DFT results

DFT (PBEsol) gives Nb4CrN5 (110) [I4/mmm, no. 139] (8.6 Å thick film) (remark: not the ground state) a spin polarization around the Fermi energy of 4.85 %.

DFT (PBEsol) gives InMnO3 [P6_3/mmc, no. 194] (remark: not the ground state; doubtful) a spin polarization around the Fermi energy of -2.60 %.

DFT (PBEsol) gives HfVO4 (100) [P-42_1m, no. 113] (9.3 Å thick film) (remark: doubtful: differences from other cells or methods may come from unequal k-meshes, smearings or other settings) a spin polarization around the Fermi energy of 99.92 %.

r2SCAN meta-GGA predicts that PtNiCu2 [Cm, no. 8] (remark: doubtful) has a spin polarization around the Fermi energy of -50.62 %.

LAK predicts that W-site Ti in WMn2Sn [Fm-3m, no. 225] (25% Ti substitution) (remark: doubtful) has a spin polarization around the Fermi energy of 10.35 %, a total magnetic moment per cell of 21.83 μB and a largest atomic spin magnetic moment of 3.680 μB.

DFT-LDA gives a sheet of VSnSe4 [C2/m] (2 layers) (remark: doubtful) a spin polarization around the Fermi energy of 1.15 %.

DFT (PBEsol) gives the (001) surface of MnGe [P213] (4.7 Å film) a spin polarization around the Fermi energy of -24.63 % and a largest atomic spin magnetic moment of 2.701 μB.

DFT (PBE) gives MgCd2Co3O6 [Cm, no. 8] a spin polarization around the Fermi energy of -88.37 % and a largest atomic spin magnetic moment of 2.421 μB.

DFT (PBEsol) predicts that the (100) surface of Fe2SeTe [Pmmn] (5.8 Å film) (remark: doubtful) has a spin polarization around the Fermi energy of -44.72 %.

DFT (PBEsol) gives the (100) surface of NdNi2Si2 [I4/mmm] (4.0 Å film) a spin polarization around the Fermi energy of 50.06 % and a largest atomic spin magnetic moment of 3.120 μB.

DFT (PBEsol) predicts that L10 NiFe (110) (5.2 Å thick film) (remark: doubtful) has a spin polarization around the Fermi energy of -58.88 %.

optB86b-vdW gives a thin film exposing the (111) face of Au3Cu (thickness of about 9 Å, with substitution of the outermost Au by Ni) a spin polarization around the Fermi energy of -66.13 % and a largest atomic spin magnetic moment of 0.573 μB.

DFT (PBE) predicts that the (100) surface of CoAgIr [Imm2] (5.4 Å film) (remark: doubtful) has a spin polarization around the Fermi energy of -59.87 %.

DFT (PBE) gives Ir substituting for Ru in RuFeNiAl [F-43m] (1 in 8) (remark: doubtful: the average over energy may be far from the value at the Fermi level itself, and can even change the other way) a spin polarization around the Fermi energy of -45.71 %.

DFT-LDA gives fcc nickel (001) (21.1 Å thick film) a spin polarization around the Fermi energy of -81.86 % and a largest atomic spin magnetic moment of 0.703 μB.

DFT (PBEsol) gives CaCo2As2 [I4/mmm] (remark: doubtful: the average over energy may be far from the value at the Fermi level itself, and can even change the other way) a spin polarization around the Fermi energy of 6.06 %.

DFT (PBE) gives Fe3HgC [Pm-3m] a spin polarization around the Fermi energy of -47.84 % and a largest atomic spin magnetic moment of 2.203 μB.

DFT (PBE) gives a thin film exposing the (111) face of Fe3Pt (≈9-Å-thick layer) (remark: doubtful) a spin polarization around the Fermi energy of -76.94 %.

optB88-vdW predicts that the (001) surface of FeRu [Fd-3m] (7.3 Å film) (remark: not the ground state) has a spin polarization around the Fermi energy of -0.93 % and a largest atomic spin magnetic moment of 2.672 μB.

DFT-LDA predicts that CoAuCuIn (110) [F-43m, no. 216] (6.4 Å thick film) (remark: doubtful) has a spin polarization around the Fermi energy of -49.21 % and a largest atomic spin magnetic moment of 0.974 μB.

DFT (PBEsol) predicts that the (111) surface of bcc Fe [Im-3m] (8.9 Å film) has a spin polarization around the Fermi energy of 8.40 % and a largest atomic spin magnetic moment of 2.740 μB.

optB88-vdW gives NiCu (11-20) [P-6m2, no. 187] (4.9 Å thick film) (remark: doubtful) a spin polarization around the Fermi energy of -56.15 % and a largest atomic spin magnetic moment of 0.441 μB.

DFT (PBE) predicts that Mn9AgIr2N3 [P-3m1, no. 164] has a spin polarization around the Fermi energy of 25.68 %, a largest atomic spin magnetic moment of 2.718 μB and an alloy formation enthalpy from the Pm-3m parent compounds Mn3IrN and Mn3AgN of -1.390 meV per atom.

DFT (PBE) gives L10 iron platinum (110) (11.4 Å thick film) (remark: doubtful) a spin polarization around the Fermi energy of -39.98 %.

LAK gives Li3GdAg4 [Im-3m, no. 229] a spin polarization around the Fermi energy of 24.54 % and a largest atomic spin magnetic moment of 6.906 μB.

DFT (PBE) gives a 2D form of VSnSe3S a spin polarization around the Fermi energy of 36.92 % and a largest atomic spin magnetic moment of 0.732 μB.

DFT (PBEsol) predicts that CoCu (11-20) [P-6m2, no. 187] (6.1 Å thick film) (remark: doubtful) has a spin polarization around the Fermi energy of -71.56 %.

WC gives a thin film exposing the (110) face of CoPt (≈11-Å-thick layer) (remark: doubtful) a spin polarization around the Fermi energy of -71.64 %.

DFT (PBEsol) gives rutile vanadium(IV) oxide (100) (6.8 Å thick film) (remark: doubtful) a spin polarization around the Fermi energy of 90.23 %.

vdW-DF-C09 predicts that the (111) surface of L12 Ni3Fe [Pm-3m] (6.0 Å film) (remark: doubtful) has a spin polarization around the Fermi energy of -53.83 %.

DFT (PBE) gives hexagonal iron monoselenide (11-20) (5.7 Å thick film) a spin polarization around the Fermi energy of -35.28 % and a largest atomic spin magnetic moment of 2.280 μB.

DFT-LDA predicts that Ti-site Zr in β-titanous chloride (25% Zr substitution) (remark: doubtful: the k-mesh, or the interpolation on it, may be too coarse) has a spin polarization around the Fermi energy of 29.78 %, a total magnetic moment per cell of 0.582 μB and a largest atomic spin magnetic moment of 0.194 μB.